First-principles data

| formula | space group | functional | result |
|---|---|---|---|
| BiSn<sub>3</sub>Pt<sub>4</sub>Ba<sub>2</sub> | P-4m2 | MS1 | D(E) averaged from about 0.2 eV below to about 0.2 eV above E<sub>F</sub> 0.475 states/eV per atom |
| AgIn2F7 | R-3m | SevenNet-0 (machine-learned potential) | elastic stiffness c44 18.94 GPa; ν (Hill average) 0.400; polycrystalline P-wave velocity 4.189 km s⁻¹; transverse wave speed c<sub>T</sub> in a polycrystalline solid 1.707 km s⁻¹; Debye temperature derived from elastic moduli 238.7 K |
| CS<sub>2</sub> | P-3m1 | rev-vdW-DF2 | D(E) averaged from about 0.2 eV below to about 0.2 eV above E<sub>F</sub> 0.393 states/eV per atom; mean Fermi speed 6.981 10⁵ m/s; energy relative to the Pa-3 phase 1052 meV/atom |
| KZnCoH6 | P312 | r²SCAN | conduction-band effective mass 1.25 m₀ |